First-principles data

At the r2SCAN ΔSCF on r2SCAN+rVV10 geometries level, a surface Hf atom (bonded to 6 O, and to N of the adsorbate; 1.7 Å below the adsorbate-free surface's top heavy atom; one of 2 alike) beside the adsorbed product of the step O-H* + Hf(NEt2)4 → O-Hf(NEt2)3* + HNEt2 on hydroxylated m-HfO2(-111) with terminal and bridging OH coverages of 2.3 and 2.3 nm⁻² (surface coverage 0.76 nm⁻²) (remark: its lab check passed, but had no case like this; the product may have lower forms; less sure for a transition metal in a compound) shows an EB(Hf 4f7/2) − EB(substrate Hf 4f7/2) of 0.02 eV, a Hf 4f7/2 core-level shift excluding final-state screening, relative to the same line of the substrate of 0.08 eV and a final-state contribution to the Hf 4f7/2 core-level shift relative to the substrate peak of -0.06 eV.